scalar-relativistic MP2 run on isolated Tc⁰–Cd⁰ atom pair, lowest-lying state found, measured from the free-atom dissociation limit (remark: not checked against measurements) finished: interaction potential at an internuclear distance of 2.6 Å = 0.008 eV
scalar-relativistic Hartree-Fock run on isolated Fe⁰–Ru⁰ atom pair, lowest-lying state found, measured from the free-atom dissociation limit (remark: not checked against measurements) finished: interaction potential at an internuclear distance of 0.25 Å = 11584.9 eV, interaction potential at an internuclear distance of 0.3 Å = 7454.2 eV, interaction potential at an internuclear distance of 0.35 Å = 5000.2 eV, interaction potential at an internuclear distance of 0.4 Å = 3481.3 eV, interaction potential at an internuclear distance of 0.45 Å = 2484.2 eV, interaction potential at an internuclear distance of 0.5 Å = 1821.4 eV